Simulation summary

Calculations on Ca₃Lu₂O₆ (P3̄m1, trigonal) with r²SCAN yield a ρ of 6.37 g/cc, a ΔE vs. competing phases of 48 meV atom⁻¹ and an atomization energy per atom of 6.37 eV/atom.

Calculations on TlAgUS₃ (Cmcm, orthorhombic) with r2SCAN+rVV10 yield a ρ of 7.34 g/cc, a ΔE vs. competing phases of -30 meV atom⁻¹ and an atomization energy per atom of 4.54 eV/atom.

With PBEsol, we obtain for La2CuPd5S8 (Pmmm) a ρ of 6.32 g/cc and a D(EF) of 0.24 per eV per atom.

Calculations on Ca₂As₂O₇ (Fd3̄m, cubic) with r²SCAN yield a ρ of 4.79 g/cc, a ΔE vs. competing phases of 202 meV atom⁻¹, an atomization energy per atom of 4.78 eV/atom and a D(EF) of 0.13 per eV per atom.

Calculations on Hf₆Hg₄Bi₂N₃ (C2/m, monoclinic) with r²SCAN yield a ρ of 13.72 g/cc, an atomization energy per atom of 4.70 eV/atom and a D(EF) of 0.408 per eV per atom.

Calculations on Pb₂MgNb₂O₁₀ (P4₂/mnm, tetragonal) with r²SCAN yield a ρ of 6.99 g/cc, a ΔE vs. competing phases of 65 meV atom⁻¹ and an atomization energy per atom of 5.33 eV/atom.

With r2SCAN+rVV10, we obtain for K₂MgP₂S₆ (P2₁/c, monoclinic) a ρ of 2.15 g/cc, a ΔE vs. competing phases of 13 meV atom⁻¹ and an atomization energy per atom of 3.68 eV/atom.

With r2SCAN+D4, we obtain for GeTe₂ (P4₂/nmc, tetragonal) a ρ of 5.50 g/cc, a ΔE vs. competing phases of 44 meV atom⁻¹ and a D(EF) of 0.06 per eV per atom.

With r²SCAN, we obtain for W7Tc5Zn2Si22 (P4/mmm) a ρ of 8.81 g/cc, a ΔE vs. competing phases of 20 meV atom⁻¹, an atomization energy per atom of 5.73 eV/atom and a D(EF) of 0.11 per eV per atom.

Calculations on EuInCl₃ (Cmcm, orthorhombic) with r2SCAN+rVV10 yield a ρ of 4.20 g/cc, a ΔE vs. competing phases of 84 meV atom⁻¹ and an atomization energy per atom of 3.84 eV/atom.

Calculations on PdPt4SiSb (P4/mmm) with r²SCAN yield a ρ of 15.36 g/cc, an atomization energy per atom of 5.36 eV/atom and a D(EF) of 0.34 per eV per atom.

Calculations on Hf3SnO8 (P-1) with r²SCAN yield a ρ of 9.34 g/cc, a ΔE vs. competing phases of 42 meV atom⁻¹ and an atomization energy per atom of 7.05 eV/atom.

Calculations on Ti6Ni17Si7 (I4mm) with r²SCAN yield a ρ of 7.06 g/cc, a ΔE vs. competing phases of 7 meV atom⁻¹, an atomization energy per atom of 5.36 eV/atom and a D(EF) of 0.49 per eV per atom.

With r2SCAN+rVV10, we obtain for Ag12Cd6Sn4MoSiTe12Se12 (C2) a ρ of 5.88 g/cc, a ΔE vs. competing phases of 104 meV atom⁻¹ and an atomization energy per atom of 3.04 eV/atom.

Calculations on Li₃AgZn₂Ge₂O₈ (P222, orthorhombic) with r²SCAN yield a ρ of 4.77 g/cc, a ΔE vs. competing phases of 41 meV atom⁻¹ and an atomization energy per atom of 4.32 eV/atom.

Calculations on Mo₃O₈ (P2₁/m, monoclinic) with r2SCAN+U yield a ρ of 4.50 g/cc and a ΔE vs. competing phases of 38 meV atom⁻¹.